Calculated properties

| Formula | Symmetry | Case | Method | Remark | Result |
|---|---|---|---|---|---|
| all-amorphous HfO2-on-Al2O3 stack | - | Hf atom (bonded to 6 O at 2.05 to 2.26 Å; 2.6 Å from the defect's centre; 3.4 Å into the amorphous HfO2 from the interface) at an O vacancy (charge 0; 5.1 Å into the amorphous HfO2 from the interface) in a stack | HSE06 ΔSCF | atoms' shifts narrowly missed their lab check; one small model of the interface; the frozen core made Hf's shifts 21% too large in test molecules | Hf 4f core-electron binding energy shift (ΔCEBE), zeroed at the interior average of the amorphous HfO2 film without the defect -0.42 eV |
| HfZrO4 | Pc | Al_Hf-F_O complex, polar orthorhombic phase, Hf and Zr in alternate (001) planes, charge -2, on the O site with 2 Hf at 2.04 to 2.13 Å and 1 Zr at 2.17 Å, atom: Hf with 6 O at 2.01 to 2.25 Å and 1 F at 2.37 Å, 2.4 Å from the defect | PBEsol ΔSCF on r2SCAN geometries | such values missed their lab check, which had only other elements; the frozen core may make Hf's shifts 10 to 20% too large; less sure, as charge may have moved towards the hole | ΔEB(Hf 4f) relative to the perfect crystal -0.37 eV |
| all-amorphous HfO2-on-SiO2 stack | - | Hf atom (bonded to 7 O at 2.02 to 2.71 Å; bonded to the added O; 1.6 Å into the amorphous HfO2 from the interface) at interstitial O (charge 0; 1.8 Å into the amorphous HfO2 from the interface) in a stack | HSE06 ΔSCF | atoms' shifts narrowly missed their lab check; one small model of the interface; includes a wider rearrangement of the stack; atoms move off their sites; the frozen core made Hf's shifts 21% too large in test molecules | Hf 4f core-electron binding energy shift (ΔCEBE), zeroed at the interior average of the amorphous HfO2 film without the defect -0.01 eV |
| α-Al2O3 | R-3c | Hf_Al-Zr_Al complex, charge -2, atom: Hf with 6 O at 2.08 to 2.24 Å and 1 Zr at 2.52 Å, part of the defect | HSE06 ΔSCF on r2SCAN geometries | such values missed their lab check, which had only other elements; the frozen core may make Hf's shifts 10 to 20% too large | Hf 4f XPS chemical shift vs. Hf on the Al site (q = +1) -5.69 eV |